- Si(100)-(2×1), with one H on each dimer atom, then modified (added HCl: 2.5 per nm²), recoil ejection of H from the surface, kick along the outward normal to the H atom, which has 1 H-Si bond to the surface and lies 0.32 Å below the highest atom, 1.18 nm² cell at 0 K: HSE06 on r²SCAN geometries (remark: the same calculation in r2SCAN missed its lab check on differences between elements' cohesive energies) ΔE for removal of neutral H to infinity (all atoms frozen) 3.70 eV